First-principles data

- Gd2C (digadolinium carbide) (R-3m, #166), -2% uniaxial strain along [0001]: PBEsol mean atomic volume 22.3 A^3/atom
- HfPbSe3 (Pm-3m, #221): HLE16 (remark: doubtful) electron effective mass 0.30 m_0
- Ga2Co2Ir2FeHf (P-4m2, #115): HSE06 magnetization M 0.75 Bohr magnetons per atom
- Ni8V (I4/mmm, #139): PBEsol mean atomic volume 10.5 A^3/atom